Calculated properties

1. Ba3Ca3As4P2 (R32): r²SCAN+rVV10 average electron effective mass 0.25 m_0
2. HfSn2S4Se2 (C2/m), sheet, 2 layers: BEEF-vdW average electron effective mass 0.69 m_0
3. orthorhombic Sr2SnP2 (Cmc21): DFT (PBEsol) average electron effective mass 0.30 m_0
4. monoclinic CaNb2O6 (calcium metaniobate) (C2/m): SG4 average electron effective mass 1.18 m_0